Calculated properties

Task: estimate the HSEsol+SOC result for Ag2HgSiOTe3 (space group Cm).
Answer: calculated bandgap energy 1.00 eV

Task: estimate the B3LYP result for MgCu2SiSe4 (space group Pmn21) (+6.75% shear strain between [010] and [100]).
Answer: calculated bandgap energy 2.40 eV

Q: What does HSE06 give for YAgSi (space group P-62m, #189)?
A: The calculated bandgap energy is 0.00 eV.

Q: What does evGW@r2SCAN give for Pb2Zn2SSe3 (space group R3m)?
A: The calculated bandgap energy is 0.98 eV.

Task: estimate the AM05 result for ReNbB<sub>2</sub> (space group Amm2, #38).
Answer: calculated bandgap energy 0.00 eV

Task: estimate the HISS result for ZrSn<sub>2</sub>S<sub>5</sub>Se (space group P3m1, #156).
Answer: calculated bandgap energy 1.66 eV

Q: What does HSE03 give for CaAg<sub>2</sub>SeTe (space group P3m1, #156)?
A: The calculated bandgap energy is 1.06 eV.

Task: estimate the HSE06 result for BaLaNi<sub>2</sub>P<sub>2</sub> (space group P-3m1, #164).
Answer: calculated bandgap energy 0.00 eV